Formula, Space group, Case, Method, Remark, Surface energy σ [J m⁻²]
SrLaNb2O3N3, Pmc21, (100) surface, r2SCAN, -, 1.1
Ga5ZnTa2 (113) surface, No. 115, -, r2SCAN, -, 1.7
CaPbCu2SnTe4, F222, (010) surface, r²SCAN+rVV10, -, 0.4
ordered OsGa2.5Al0.5 (021) surface, No. 35, -, r2SCAN, may be polar, 1.5
Ta5As4, I4/m, (120) surface, r2SCAN, -, 1.4
NbTiGdCaO7 (301) surface, No. 74, -, r2SCAN, -, 1.2
lithium metaborate (11-20) surface, No. 166, -, r2SCAN, -, 0.2
Pb2Ce2N2Se3, R-3m, (10-17) surface, r2SCAN, -, 0.4